Simulation summary

Compound; Symmetry; Case; Method; Remark; Result; measured
Cd4SnS5; I4/mmm; -; PET-OMAD-S (machine-learned potential); without LO-TO splitting; maximum zone-center phonon frequency (no LO-TO splitting) 262 1/cm; -
Ag6TeSe6; R-3m; -; r²SCAN; -; "crystal density 6.649 g/cm3; ⟨dNN⟩ 2.570 Å; lattice parameter along the a axis 12.10 Å; c-axis lattice parameter 7.376 Å; ⟨d⟩ from the Se site to its 3 NNs 2.639 Å"; -
Ba3Y; Cmmm; -; r²SCAN; -; V/N 52.7 Å³/atom; -
Ba3CaTe4; Cmmm; -; mBEEF; -; V/N 41.8 Å³/atom; -
ReFePd; P3m1; fixed ReFeNi cell; r²SCAN; -; lowest Γ-point phonon frequency excluding acoustic modes (imaginary reported as negative) 86.87 1/cm; -
ZnScS2; R-3m; -; PET-OMAD-S (machine-learned potential); -; V/N 17.0 Å³/atom; -
MnNbVO6; P1; -; HSE; -; ΔHf -2.45 eV per atom; -
RhCu3; Pmm2; -; rMS-RPBEl; doubtful: it includes the strain energy of another functional's geometry; ΔHf 0.06 eV per atom; -
HfTa2W3; P-3m1; -; HSE; doubtful: it includes the strain energy of another functional's geometry; ΔHf 0.09 eV per atom; -
Ba2Sn3O8; C2/m; (001) plane strained biaxially by +1.5%; rigid-ion Morse (force field); -; "strain energy 2.981 meV per atom; half-trace of the in-plane stress tensor (compression negative) 1.906 GPa"; -
Cr3N; P6322; -; HSE; -; lowest Γ-point phonon frequency excluding acoustic modes (imaginary reported as negative) -123.9 1/cm; -
FrRb2TaO4; I-42m; -; PBEsol+SOC; -; theoretical E_gap 3.24 eV; -
PbF4; Fdd2; fixed ZrF4 cell; r²SCAN; -; "⟨dNN⟩ 2.065 Å; ⟨d⟩ from the Pb site to its 6 NNs 2.117 Å"; -
AuInGe; F-43m; -; r²SCAN; -; ΔHf 0.11 eV per atom; -
ZrNi2Cu; I4/mmm; -; LAK; -; ΔHf -0.21 eV per atom; -
Sr2BiInS5; Cmc21; -; SG4; -; ΔHf -1.20 eV per atom; -
BaTiV2O8; P-3m1; fixed BaHfV2O8 cell; r²SCAN; -; theoretical E_gap 2.60 eV; -
La2PtAgZn4; Amm2; -; GGA-PBEsol; -; intrinsic resistivity at 300 K 45.8 micro-ohm cm; -
Cr2Mn; Cmcm; (010) plane strained biaxially by +1.6%; HSE; -; "electronic density of states near the Fermi level (within about 0.2 eV) 0.691 states/eV per atom; strain energy 9.252 meV per atom; half-trace of the in-plane stress tensor (compression negative) 8.400 GPa"; -
SnTiGe2Te2; P4mm; +2.4% strain along the [001] axis, no transverse cell relaxation; HSE; -; "electronic density of states near the Fermi level (within about 0.2 eV) 0.340 states/eV per atom; strain energy 3.447 meV per atom; uniaxial stress (+ tensile, − compressive) 1.888 GPa"; -
RbN3; R-3m; -; HSE; -; V/N 24.0 Å³/atom; -
Hf3MoSi2; Cmmm; -; HSE; -; electronic density of states near the Fermi level (within about 0.2 eV) 0.553 states/eV per atom; -
Al5As2P3; R3m; -; SG4; -; ΔHf -0.44 eV per atom; -
Cu2O; Pn-3m; -; PBEsol+U; -; theoretical Eg^dir 0.825 eV; band gap = 2.17 eV (cuprite)